{"formula": "Zn3WN4", "sg": "Pmn21", "xc": "r2SCAN meta-GGA", "ion-clamped dielectric constant (r²SCAN)": 6.35}